Computed values

With PBEsol, we obtain for TaVIr2 [P4/mmm] (P4/mmm chemical order, 0% hetero-pairs) a D(E) averaged from about 0.4 eV below to about 0.4 eV above EF of 0.871 states/eV per atom. Calculations on CoNi5O8 [F-43m] with HLE17 yield a D(E) averaged from about 0.4 eV below to about 0.4 eV above EF of 0.787 states/eV per atom, a near-EF spin polarization of 29.09 % and a largest single-site spin moment (m_max) of 2.409 μB. Calculations on Au3Cd [I4/mmm] (+2% uniaxial strain along [110], other dimensions held) with LDA yield a D(E) averaged from about 0.2 eV below to about 0.2 eV above EF of 0.300 states/eV per atom, a mean Fermi velocity ⟨vF⟩ of 12.79 10⁵ m/s, an elastic strain energy of 4.291 meV atom⁻¹ and a uniaxial stress σ (positive in tension) of 3.970 GPa. With optPBE-vdW, we obtain for Pt4Ni3Sn [I4/mmm] (magnetic moments reversed on every other (110) plane) a calculated band gap of 0.00 eV. With PBEsol, we obtain for Au2ZnGa3 [Pn-3m] a K0 of 95 GPa. With TASK, we obtain for ReRuIr4 [P2/m] a D(E) averaged from about 0.2 eV below to about 0.2 eV above EF of 0.707 states/eV per atom. With vdW-DF2, we obtain for WMnAs [P4/nmm] (remark: not the ground state) a D(E) averaged from about 0.2 eV below to about 0.2 eV above EF of 0.853 states/eV per atom, a near-EF spin polarization of -4.45 %, a largest single-site spin moment (m_max) of 2.551 μB, a MAE (positive for easy axis) of -0.499 meV atom⁻¹, a magneto-crystalline anisotropy energy (MAE) per volume (positive values favour an easy axis) of -5.265 MJ/m³ and an orbital contribution to the magnetic moment of the most magnetic element of 0.076 μB. Calculations on Hf2S3Te [P3m1] (using the Pt2S3Te cell parameters) with LDA (remark: doubtful: it relaxed to a cell whose proportions differ from the given one's by over 8%) yield a D(E) averaged from about 0.2 eV below to about 0.2 eV above EF of 0.283 states/eV per atom. With PBE0, we obtain for HgAlGaSe2Te2 [C2] a calculated lowest direct band-gap energy E_dir of 2.426 eV. Calculations on Ba2OsP2 [I4/mmm] (at 2 GPa) with PBEsol yield a net magnetization of 0.05 μB per atom. With PBEsol, we obtain for TlHgSbBr6 [P312] a volume per atom of 35.1 Å^3/atom. With PBEsol, we obtain for UNi4Al [F-43m] (remark: without LO-TO splitting) a highest Γ-point phonon frequency of 382 cm-1. Calculations on Hg2MgZnSe4 [Ama2] with HSE06 yield an energy relative to the I-4 ordering of 0.471 meV atom⁻¹. With LDA, we obtain for tellurium [C2/c] a calculated lowest direct band-gap energy E_dir of 0.419 eV. In the lab, Te (P3121) shows a band gap of 0.34 eV (crystalline Te). Calculations on Zr8In4Zn3Ga [I4/mmm] with PBEsol yield a D(E) averaged from about 0.4 eV below to about 0.4 eV above EF of 0.689 states/eV per atom. Calculations on Ir3Co2 [I4/mmm] with PET-OMat-S (machine-learned potential) yield a lowest Γ-point phonon frequency excluding acoustic modes (imaginary reported as negative) of 85.43 cm-1. Calculations on Cd5HgS5Te [P3m1] with Stillinger-Weber (force field) (remark: without LO-TO splitting) yield a highest Γ-point phonon frequency of 370 cm-1. Calculations on CrFe3Te4 [P-43m] ((001) in-plane biaxial strain of -3%) with CHGNet 0.3.0 (machine-learned potential) yield an elastic strain energy of 8.460 meV atom⁻¹ and an average in-plane stress (tensile positive) of -2.072 GPa. Calculations on La3Cu4Al4 [I-43m] with PBEsol yield a formation energy of -0.31 eV atom⁻¹. With r2SCAN+D3(BJ), we obtain for SnMo3S2Se4Te2 [P3m1] a D(E) averaged from about 0.4 eV below to about 0.4 eV above EF of 0.201 states/eV per atom. Calculations on Hf2PtNiGe2 [R3m] (using the Ti2PtNiGe2 cell parameters) with MACE-MPA-0 (machine-learned potential) yield a K0 of 250 GPa. With r2SCAN+D3(BJ), we obtain for C2H12Ga2N2 [P21/c] a volume per atom of 9.4 Å^3/atom. Calculations on Al2Ga2Sb3As [P3m1] with CAM-B3LYP yield a calculated band gap of 3.09 eV. With PET-OMAD-S+D3(BJ) (machine-learned potential), we obtain for K2Li2HfSe4 [C2/m] a lowest Γ-point phonon frequency excluding acoustic modes (imaginary reported as negative) of 73.76 cm-1.